## MgMn2Sn2O5 (space group Cm)
DFT-PBEsol results
remark: not the ground state
average distance from the Mn site to its first coordination shell: 2.053 Å